We ran DD-PBE0 on HSE06 geometries on the O vacancy next to the O vacancy in hexagonal lanthanum oxide (charge -3, spin 3/2, on the O site with 4 La at a mean 2.39 Å and the O site with 4 La at a mean 2.39 Å, about C2h symmetry) (remark: the ground state is unsure) and found that its total net spin on lanthanum atoms is 1.97 electrons and its total net spin on oxygen atoms is 1.03 electrons.